Formula & Space group & Method & Result \\
\hline
NpIn2HgCl6 & R3 & r2SCAN+rVV10 & local magnetic moment on Np 2.88 μ_B \\
Ag4Zn7Ga & P-3m1 & r2SCAN & (ρλ)_max (worst transport axis) 11.8 ×10⁻¹⁶ Ω m² \\